Simulation summary

tetragonal OPbSm2 (P4/nmm), (001) facet / RPBE / DFT-RPBE adsorption energy Ead of molecularly adsorbed CO: -0.40 eV
antiperovskite OPbSr3 (Pm-3m), (211) facet / RPBE / DFT-RPBE adsorption energy Ead of molecularly adsorbed CO: -0.52 eV
CsCl-type AgLi, (100) facet / RPBE / DFT-RPBE adsorption energy Ead of molecularly adsorbed CO: -0.36 eV
monoclinic Si4V3Zr2 (P21/c), (100) facet / RPBE / DFT-RPBE adsorption energy Ead of molecularly adsorbed CO: -1.51 eV
trigonal Al2CNV4 (P-3m1), (10-10) facet / RPBE / DFT-RPBE adsorption energy Ead of molecularly adsorbed CO: -1.23 eV